First-principles data

## Zr2Ag (space group I4/mmm, tetragonal), (001) surface, d_slab = 6.0 Å
DFT (PBE) results
remark: doubtful: it includes the strain energy of another functional's geometry
surface energy: 2.2 J/m2

## BaHfCCl (space group R3m)
DFT (PBE) results
lattice constant a: 3.573 Å
lattice constant c: 22.76 Å

## ordered W0.25Mo0.75SSe (space group P3m1, trigonal), neutral vacancy on the S sublattice (site 1 of 4), 36 atoms per supercell
DFT (PBEsol) results
computed widest gap near the Fermi level: 0.467 eV
computed gap between filled and empty levels: 0.467 eV

## NiCdSb4 (space group P21/c)
PET-OMat-S (machine-learned potential) results
volume: 25 Å³/atom

## Nb3AsP2 (space group Imm2), Pb substituting for As (site 2 of 2), 16.7% Pb
DFT (PBE) results
density of states within about 0.4 eV of the Fermi level: 0.334 states/eV per atom

## Zr2NbN3 (space group Immm, orthorhombic), (010) surface, d_slab = 9.1 Å
DFT (PBE) results
computed band gap: 0.0 eV

## Nb3Cl8 (space group P-3m1, trigonal), neutral Cu interstitial, chlorine-rich, 44 atoms/cell
DFT-LDA results
remark: doubtful: it includes the strain energy of another functional's geometry
defect formation energy: 1.3 eV

## Ge2SiN4 (space group I-42d, tetragonal), In atom occupying a Ge lattice site, In doping level: 12.5%
DFT (PBE) results
net spin moment of the cell: 1 μB
largest spin moment on one atom: 0.131 μB